Simulation summary

[PBEsol on HSE06 geometries] magnesium monoxide (MgO) (Fm-3m), (B_Mg + Li_Mg) complex, charge +1, spin 1/2, about Cs symmetry, nucleus: Mg with 6 O at 2.04 to 2.14 Å, 2.14 Å from the atom with the most spin, mean of 2 alike (remark: HSE06, which gave the structure, may spread the hole too far; the isotropic part lacks core polarization): isotropic part of the ²⁵Mg hyperfine tensor = 1.85 MHz, anisotropic ²⁵Mg hyperfine coupling constant b (A∥ = a + 2b) = -0.10 MHz